r2SCAN+rVV10 predicts that orthorhombic ZnInO(PO4) (Pnnm) has a density ρ of 4.56 g cm⁻³, an energy relative to competing phases of 92 meV atom⁻¹ and a cohesive energy of the solid of 4.82 eV per atom. r2SCAN+rVV10 gives BeGa2SnP4 (I-4) a density ρ of 4.07 g cm⁻³, an energy relative to competing phases of 3 meV atom⁻¹ and a cohesive energy of the solid of 3.86 eV per atom. r2SCAN predicts that HfAl4C4 (P3m1) has a density ρ of 5.26 g cm⁻³, an energy relative to competing phases of 96 meV atom⁻¹, a cohesive energy of the solid of 6.01 eV per atom and a Fermi-level density of states of 0.20 per eV per atom. r2SCAN+rVV10 gives monoclinic CaMgCd2S4 (Pc) a density ρ of 3.38 g cm⁻³, an energy relative to competing phases of 107 meV atom⁻¹ and a cohesive energy of the solid of 3.71 eV per atom. r2SCAN predicts that orthorhombic MnAlB4 (Pbam) has a density ρ of 4.12 g cm⁻³, a cohesive energy of the solid of 5.34 eV per atom and a Fermi-level density of states of 0.15 per eV per atom. r2SCAN predicts that trigonal Rh2ZnGe2 (P-3m1) has a density ρ of 8.92 g cm⁻³, a cohesive energy of the solid of 4.41 eV per atom and a Fermi-level density of states of 0.456 per eV per atom. r2SCAN gives tetragonal Cd2SnSiP4 (I-4) a density ρ of 4.41 g cm⁻³, an energy relative to competing phases of 4 meV atom⁻¹ and a cohesive energy of the solid of 3.18 eV per atom. r2SCAN+U gives triclinic LiY7Cu15TaO32 (P1) a density ρ of 6.31 g cm⁻³ and an energy relative to competing phases of 34 meV atom⁻¹. r2SCAN+rVV10 gives MgAl2Te4 (Pna21) a density ρ of 4.31 g cm⁻³, an energy relative to competing phases of 11 meV atom⁻¹ and a cohesive energy of the solid of 3.44 eV per atom. r2SCAN gives tetragonal SrThNi4Ge2As2 (P4/mmm) a density ρ of 8.11 g cm⁻³, an energy relative to competing phases of 77 meV atom⁻¹, a cohesive energy of the solid of 4.71 eV per atom and a Fermi-level density of states of 0.54 per eV per atom. r2SCAN predicts that monoclinic Ti5C4N (C2/m) has a density ρ of 5.01 g cm⁻³, an energy relative to competing phases of 1 meV atom⁻¹, a cohesive energy of the solid of 7.07 eV per atom and a Fermi-level density of states of 0.19 per eV per atom. r2SCAN+rVV10 predicts that rhombohedral Tl3SrHgTa3O14 (R-3m) has a density ρ of 9.48 g cm⁻³ and a cohesive energy of the solid of 5.58 eV per atom. r2SCAN predicts that Zr2CoAl3 (R-3m) has a density ρ of 5.34 g cm⁻³, an energy relative to competing phases of 16 meV atom⁻¹, a cohesive energy of the solid of 5.03 eV per atom and a Fermi-level density of states of 0.54 per eV per atom. r2SCAN gives monoclinic NiPt6Zn2 (C2/m) a density ρ of 17.36 g cm⁻³, an energy relative to competing phases of 21 meV atom⁻¹, a cohesive energy of the solid of 4.95 eV per atom and a Fermi-level density of states of 0.53 per eV per atom. r2SCAN predicts that monoclinic Zr2N2Po (C2/c) has a density ρ of 7.18 g cm⁻³, an energy relative to competing phases of 32 meV atom⁻¹ and a cohesive energy of the solid of 6.16 eV per atom. r2SCAN+rVV10 predicts that Ag2SnTe2Se (Cmc21) has a density ρ of 5.96 g cm⁻³, an energy relative to competing phases of 56 meV atom⁻¹ and a cohesive energy of the solid of 3.05 eV per atom. r2SCAN predicts that monoclinic Sr4Ru7Sb8 (C2/m) has a density ρ of 7.54 g cm⁻³, a cohesive energy of the solid of 4.30 eV per atom and a Fermi-level density of states of 0.364 per eV per atom. r2SCAN predicts that WZ gallium arsenide has a density ρ of 5.27 g cm⁻³, an energy relative to competing phases of 11 meV atom⁻¹ and a cohesive energy of the solid of 3.29 eV per atom. As measured, GaAs (F-43m) has a cohesive energy of 155.5 kcal/mol (atomization energy per formula unit). As measured, GaAs (zincblende, F-43m) has a density of 5.3 g/cm³ (300 K). PBEsol gives monoclinic Pb3UO6 (C2/c) a density ρ of 8.96 g cm⁻³ and an energy relative to competing phases of 33 meV atom⁻¹. r2SCAN predicts that triclinic GdGe39PSe32S7 (P1) has a density ρ of 4.82 g cm⁻³, an energy relative to competing phases of 93 meV atom⁻¹ and a cohesive energy of the solid of 3.47 eV per atom. r2SCAN gives 211 MAX phase vanadium aluminum carbide a density ρ of 4.95 g cm⁻³, an energy relative to competing phases of -43 meV atom⁻¹, a cohesive energy of the solid of 5.73 eV per atom and a Fermi-level density of states of 0.59 per eV per atom. Experimentally, V2AlC (P63/mmc) has a density of 4.81 g/cm³ (polycrystal). HSEsol gives monoclinic Mg6Cd6PbSn11P24 (C2) a density ρ of 4.31 g cm⁻³. r2SCAN predicts that rhombohedral Pa3AsN4 (R-3m) has a density ρ of 10.57 g cm⁻³, an energy relative to competing phases of -65 meV atom⁻¹ and a cohesive energy of the solid of 7.05 eV per atom. r2SCAN gives La2GaN3 (C2/c) a density ρ of 6.92 g cm⁻³, an energy relative to competing phases of -26 meV atom⁻¹ and a cohesive energy of the solid of 5.44 eV per atom. When La2GaN3 (phase not stated) is measured, the density is 6.97 g/cm³ (167 K, calculated from X-ray cell). r2SCAN predicts that orthorhombic LuScPd (Pnma) has a density ρ of 8.26 g cm⁻³, an energy relative to competing phases of -10 meV atom⁻¹, a cohesive energy of the solid of 4.82 eV per atom and a Fermi-level density of states of 1.03 per eV per atom. r2SCAN predicts that trigonal ScV2O4 (P3_1) has a density ρ of 4.57 g cm⁻³, an energy relative to competing phases of 82 meV atom⁻¹ and a cohesive energy of the solid of 6.43 eV per atom. r2SCAN+rVV10 predicts that rhombohedral ScGeSe3 (R-3) has a density ρ of 4.74 g cm⁻³, an energy relative to competing phases of 12 meV atom⁻¹ and a cohesive energy of the solid of 4.39 eV per atom. r2SCAN+rVV10 predicts that monoclinic Na2ZrSnS4 (P2/c) has a density ρ of 3.66 g cm⁻³, an energy relative to competing phases of 28 meV atom⁻¹ and a cohesive energy of the solid of 4.40 eV per atom. r2SCAN gives orthorhombic ScAg2Al5 (Pmma) a density ρ of 4.89 g cm⁻³, an energy relative to competing phases of 28 meV atom⁻¹, a cohesive energy of the solid of 3.70 eV per atom and a Fermi-level density of states of 0.26 per eV per atom. r2SCAN predicts that cubic Mn3Al4Si3 (Im-3m) has a density ρ of 3.96 g cm⁻³, an energy relative to competing phases of 386 meV atom⁻¹, a cohesive energy of the solid of 3.71 eV per atom and a Fermi-level density of states of 0.50 per eV per atom. r2SCAN predicts that NaSc2S3 (P63/mmc) has a density ρ of 2.99 g cm⁻³, an energy relative to competing phases of 15 meV atom⁻¹, a cohesive energy of the solid of 5.04 eV per atom and a Fermi-level density of states of 0.28 per eV per atom. r2SCAN predicts that rhombohedral Hf2Al4C5 (R-3m) has a density ρ of 6.71 g cm⁻³, an energy relative to competing phases of 19 meV atom⁻¹, a cohesive energy of the solid of 6.45 eV per atom and a Fermi-level density of states of 0.16 per eV per atom.